Compound & Space group & Case & Method & Remark & Result \\
\hline
silicon carbide (SiC) & #216 & interstitial Na at the (110) antiphase boundary, after sliding sideways from the ideal structure, charge +1 & r²SCAN & - & distance between sodium and its closest atom at the energetically most favorable site in the fault 2.049 Å; d_NN(Na) far from the fault 1.987 Å \\
amorphous SiO2 with one added Na atom & - & charge +1, mean over cells' lowest sites & r²SCAN & this method missed its lab check; a learned potential made the glass & nearest-neighbor distance of Na 2.41 Å \\
an extra Na atom in amorphous SiO2 with one OH group to six Si & - & charge +1, mean over cells' lowest sites & r²SCAN & this method missed its lab check; the glass is a bond-switching model & nearest-neighbor distance of Na 2.35 Å \\
amorphous Si2N2O with one added Na atom & - & charge +1, mean over cells' lowest sites & r²SCAN & this method missed its lab check; a learned potential made the glass; the guest binds to a flaw of the glass in some cells & nearest-neighbor distance of Na 2.28 Å \\
gallium nitride (GaN) & #186 & substitutional Na on the Ga site at a pure-screw threading dislocation (b = c), Burgers vector [0001], line along [0001], lowest core structure found, one defect per 10.4 Å of line & r²SCAN & - & nearest-neighbour distance of Na in the bulk, charge state -2 2.2 Å; Löwdin charge of Na in the bulk, charge state -2 0.80 e \\
amorphous Y2O3 with one added Na atom & - & charge +1, mean over cells' lowest sites & r²SCAN & this method missed its lab check; a learned potential made the glass & nearest-neighbor distance of Na 2.17 Å \\